First-principles data

Crystal, Space group, System, Functional, E_bind (single As interstitial) [eV], ΔV_rel(As_i) [Å3], M_tot(host cell + one As atom) − M_tot(host cell) [μB]
LaMg6Ga2, P4/mmm, interstitial As, r²SCAN, 0.27, 31.7, 0.00
CoCN2, P63/mmc, interstitial As, r²SCAN, -4.38, 19.7, 1